r²SCAN run on a-InZnO (In:Zn = 2:1), In atom (bonded to 6 O; 2.75 Å from the defect) at interstitial H (charge +1; as a hydroxyl; nearest metals Zn at 2.4 Å, Zn at 2.5 Å, Zn at 2.5 Å, In at 2.8 Å and Zn at 2.9 Å) (remark: such values missed their lab check, which had only other elements; a learned potential made the glass; the sign means little, as η is near 1) finished: ¹¹⁵In NMR quadrupolar coupling parameter C_Q = -270 MHz, asymmetry parameter of the nuclear quadrupole interaction = 0.95